Simulation summary

trigonal HfTlLiF₆ (P-31c, No. 163) | r²SCAN | mean Bader atomic volume of lithium 3.0 Å³ | mean Bader atomic volume of thallium 32.1 Å³ | mean Bader atomic volume of hafnium 9.8 Å³ | mean Bader atomic volume of fluorine 16.7 Å³
primitive tetragonal Rh₄DyB₄ | r²SCAN | volume-normalized absorption cross section of a small nanosphere in water (400–700 nm) 14 μm²/μm³ | volume-normalized absorption cross section of a small nanosphere in water (700–1350 nm) 5.1 μm²/μm³